Simulation summary

GGA-PBEsol run on HfO6SnSr2 [P4/mmm], 5 GPa finished: atomic volume = 13.2 Å3/atom